DFT results

At the r²SCAN+rVV10 with HSE06 band edges level, the IrO2(110)/1L TiS3 junction (remark: the sheet didn't stay whole; this method failed a lab check: a barrier's change between two contacts, against spectra) shows an electron barrier of 0.132 eV and a hole barrier of 0.983 eV. At the r²SCAN+rVV10 with HSE06 band edges level, the Pb(111)/1L WS2 junction (remark: this method failed a lab check: a barrier's change between two contacts, against spectra) shows an electron barrier of 0.415 eV and a hole barrier of 1.65 eV. According to DFT (r2SCAN), Ca solute in Al at 800 K has a free energy of segregation to grain boundaries of -1.05 eV, a segregation energy at the deepest site of -1.44 eV and a volume added per dissolved atom of 17.4 Å³. At the HSE06 with r²SCAN's spin-orbit shift level, a vertical Mo0.75W0.25Te2/PtSeTe heterostructure of monolayers shows a calculated lower sheet's gap of 1.13 eV and a calculated upper sheet's gap of 1.33 eV. According to r²SCAN+rVV10, the Zr2Si(101) (I4/mcm)/ZnGa2Se4(100) (I-4) interface has a shortest distance across of 2.41 Å and an interface dipole of -1.91 eV. At the r²SCAN+rVV10 level, the ZrCl2(0001) (R3m)/WSe2(0001) (P6_3/mmc) interface shows a work of separation of 0.313 J/m², a shortest distance across of 3.71 Å and an interface dipole of -0.136 eV. At the r²SCAN+rVV10 level, the InP(100) (F-43m)/GeTe(11-20) (R3m) interface shows a work of separation of 0.950 J/m², a shortest distance across of 2.35 Å and an interface dipole of -0.431 eV. According to r²SCAN+rVV10, the Pt(111) (Fm-3m)/Pd3Sn(111) (Pm-3m) interface has a work of separation of 3.68 J/m², a shortest distance across of 2.79 Å and a contact potential of 1.07 eV. According to r²SCAN+rVV10, the Rh(100) (Fm-3m)/CsPbBr3(010) (Pnma) interface has a shortest distance across of 2.56 Å and an interface dipole of 0.130 eV. At the r²SCAN+rVV10 with HSE06 band edges level, P63/mmc Ti(10-10) on Pmn21 Cu2CdGeS4(010) (remark: this method failed a lab check: a barrier's change between two metals on one substrate) shows an electron barrier of 0.977 eV and a hole barrier of 0.721 eV. According to r²SCAN+rVV10 with HSE06 band edges, In(101) on top of BaO-terminated cubic perovskite-structured BaZrO3(001) has an electron barrier of 1.11 eV. At the r²SCAN+rVV10 level, P-3m1 Pr2O3(0001) on P-3m1 Pr2O2Se(0001) shows a work of separation of 2.44 J/m², a shortest distance across of 2.37 Å and an interface dipole of -0.313 eV. At the r²SCAN+rVV10 level, the BaO2(110) (I4/mmm)/CuGaS2(101) (I-42d) interface shows a work of separation of 0.519 J/m², a shortest distance across of 1.91 Å and an interface dipole of -1.64 eV. According to r²SCAN+rVV10 with HSE06 band edges, the CsF(100) (Fm-3m)/K2UO4(001) (I4/mmm) interface has a valence offset (film less substrate) of -2.55 eV and a conduction offset (film less substrate) of 1.51 eV. According to r²SCAN+rVV10, Fe(110) on top of orthorhombic perovskite-structured LaScO3(100) has a spacing of 1.60 Å. According to DFT (r2SCAN), D022 Al3Nb (I4/mmm, No. 139) has a net magnetic moment of 0.0 μB/atom.